Computed values

- free pair of neutral vanadium and gallium atoms, lowest-lying state found, measured from the free-atom dissociation limit: scalar-relativistic Hartree-Fock (remark: not checked against measurements) interaction potential at an internuclear distance of 1.2 Å 43.51 eV, interaction potential at an internuclear distance of 1.3 Å 29.54 eV, interaction potential at an internuclear distance of 1.4 Å 20.20 eV, interaction potential at an internuclear distance of 1.5 Å 13.87 eV, interaction potential at an internuclear distance of 1.6 Å 9.596 eV, interaction potential at an internuclear distance of 1.8 Å 4.575 eV
- bond-breaking step that turns adsorbed CH2NH into adsorbed CHNH plus hydrogen adatom on Hf/N-terminated HfN(100): rev-vdW-DF2 (remark: not checked against measurements; the program warned about an electronic state) reaction energy at infinite separation of the adsorbed species 0.15 eV
- MoF6 on θ = 0.25 ML O (hcp hollows, 2×2) on Ru(0001), molecular adsorption, coverage 0.99 nm⁻²: vdW-DF2 (remark: partly dissociated, with a bond stretched by over 18%) shortest interfacial Mo-O bond, adsorbate Mo to substrate O 2.19 Å
- stepped Mo(110) surface with a single Au adatom at a close-packed step: PBEsol (remark: the same calculation in r2SCAN+rVV10 missed its lab check on metal adatoms) adsorption energy at the step foot, relative to the free atom (negative = bound) -4.506 eV
- hydrogenated amorphous carbon (a-C:H, 36 at.% H, C96H54 cell), one He atom, bottleneck of a single cell, C21 ring, center 1.48 Å from nearest unperturbed host atom, min. contact He–H 1.77 Å: r²SCAN+rVV10 (remark: the glass is a bond-switching model) diffusion jump length λ 4.7 Å, maximum net displacement of a glass atom in the jump over the barrier 0.1 Å, activation energy for that single hop out of the shallower well (coarser computational settings) 0.42 eV, hopping barrier for that one jump from its deeper minimum, using coarser settings 0.53 eV
- perovskite modification of BaTiO3, (110) film clamped to the lattice of SrRuO3, space group Amm2, pseudocubic axes a ≤ b, single domain at 0 K and fixed strain: r²SCAN+rVV10 with PBEsol's Born charges and ε∞ (remark: this method missed its lab check; the cell is polar, so this may be a frozen ferroelectric's response) mean zero-frequency dielectric permittivity ε(0) 80.3, static out-of-plane permittivity 35.7, static εr (E ∥ a) 41.2, static dielectric constant along b 41.3, εc(0) 158
- free pair of neutral helium and rhodium atoms, lowest electronic state found, interaction energy divided by the bare nuclear Coulomb repulsion: scalar-relativistic r²SCAN (remark: not checked against measurements) screening function at an interatomic distance of 1.3 Å 0.00302, screening function at an interatomic distance of 1.4 Å 0.00195, screening function at an interatomic distance of 1.5 Å 0.00132, screening function at an interatomic distance of 1.6 Å 0.000968, screening function at an interatomic distance of 1.8 Å 0.000715, screening function at an interatomic distance of 2 Å 0.000474
- Al(C2H5)2(acac) adsorbed on Al/Sc-terminated Al3Sc(111), acac: acetylacetonate: r²SCAN+rVV10//rev-vdW-DF2 (remark: the same calculation in rev-vdW-DF2 missed its lab check on binding energies) harmonic Gibbs free energy of adsorption at 10 Pa and 200 °C -0.03 eV, harmonic Gibbs free energy of adsorption at 10 Pa and 300 °C 0.30 eV, harmonic Gibbs free energy of adsorption at 10 Pa and 400 °C 0.63 eV
- bare AlN(10-10), C atom (in C2H3O2; bonded to 3 H and C) of reacted acetic acid (split into C2H3O2 (on Al) and H (on N)), coverage 1.08 per nm²: r²SCAN ΔSCF on r²SCAN+rVV10 geometries (remark: its lab check passed, but had no case like this; other products may be lower) C 1s core ionization energy (relative to the vacuum level of the surface with no adsorbate, calibrated using one experimental peak) 290.89 eV
- gas-phase reaction In(iBu)3 → InH(iBu)2 + Me2C=CH2: ωB97M(2)//PBE0-D3(BJ) (remark: not checked against measurements) reaction enthalpy at 298 K 86.3 kJ/mol
- O-deficient site (V_O) with added N close to the a-Al2O3/a-In3GaZn2O8 interface, depth in a-Al2O3 = 5.2 Å, relative to interface 1: HISS (remark: one site in one model; the same calculation in HSE06 missed its lab check) trap energy ET − EV for the +1/0 transition, with respect to the a-In3GaZn2O8 valence band 1.90 eV, trap energy ET − EV for the 0/-1 transition, with respect to the a-In3GaZn2O8 valence band 2.60 eV
- a free-standing (110) film of 8 cation layers cut from polar orthorhombic (Pca21) Hf0.5Zr0.5O2, polar axis c, Hf and Zr in alternate planes, with 1 H2O taken up on each face per 37 Å² cell: r²SCAN on r²SCAN+rVV10 geometries (remark: not checked against measurements; sensitive to the arrangement of H) abs(E_vac(top face) − E_vac(bottom face)) 0.01 eV
- YAG (YAG) (space group Ia-3d, #230), Ti-on-Y substitution (TiY): HSE06 (remark: this method missed its lab check on levels) zero-phonon transition energy for electron capture by the q = +1 defect 3.34 eV, Franck–Condon relaxation energy on electron trapping by the +1 charge state 1.21 eV, mean energy of the phonons coupled to electron capture by a center of charge +1 74 meV, lower limit of the Huang-Rhys parameter for electron capture at q = +1 16.3, classical activation energy for non-radiative electron capture by a centre of charge +1 0.94 eV, peak photon energy emitted if electron capture by the +1 charge state is radiative 2.13 eV
- gas-phase dissociation IrCp(N2) → IrCp + N2: PBE0-D3(BJ)//ωB97X-D3(BJ) (remark: not checked against measurements) bond strength (BDE, 0 K) 1.68 eV
- MoPt (space group Pmma, #51), structure optimized with r2SCAN, axes chosen so that c > a > b: LAK + Boltzmann transport with a constant mean free path (remark: the same calculation in r2SCAN missed its lab check; so anisotropic that a polycrystal's value can lie far from the mean) low-field ordinary Hall constant at 295 K for a field applied along the a direction (positive if hole-like) 2.32 ×10⁻¹⁰ m³/C, ordinary Hall coefficient R0 at 295 K in a weak field parallel to b (negative for electron-like carriers) 2.65 ×10⁻¹⁰ m³/C, ordinary Hall resistivity per unit field ρH/B at 295 K for weak B along c (negative for electron-like conduction) 0.623 ×10⁻¹⁰ m³/C, 295 K ordinary Hall coeff. (low field, avg. over directions, − for electrons, + for holes) 1.86 ×10⁻¹⁰ m³/C
- GaP (space group F-43m), in tension along [100], other stresses relaxed: r2SCAN transverse strain perpendicular to the loading direction and to [010] at 15% tensile strain -3.2 %, transverse strain perpendicular to the loading direction and to [010] at 17.5% tensile strain -3.5 %, transverse strain perpendicular to the loading direction and to [010] at 20% tensile strain -3.7 %, transverse strain perpendicular to the loading direction and to [010] at 22.5% tensile strain -3.9 %, transverse strain perpendicular to the loading direction and to [010] at 25% tensile strain -4.0 %, transverse strain perpendicular to the loading direction and to [010] at 27.5% tensile strain -4.2 %